Compound, Case, Functional, Remark, (+4/+3) charge transition level above the VBM of amorphous InGaZnO4 [eV], Energy from the +4/+3 transition level up to the amorphous InGaZnO4 CBM [eV], (+4/+3) charge transition level above the VBM of amorphous Al2O3 [eV], Energy from the +4/+3 transition level up to the amorphous Al2O3 CBM [eV]
N on O's site near the interface of amorphous Al2O3 on amorphous InGaZnO4, "2.7 Å into the amorphous InGaZnO4 from interface 2, at a site bonded to 1 Ga + 2 In + 1 Zn", HSE06 hybrid DFT, one site in one model; one charge is only metastable; the glass itself may hold the carrier; the defect moves or rebonds away from this site; a nearby site is lower; a lower state of another sort isn't counted; includes a wider rearrangement of the stack; not converged with the cell's size; an unsure charge correction; this method missed its lab check, 2.92, -0.30, 2.82, 2.62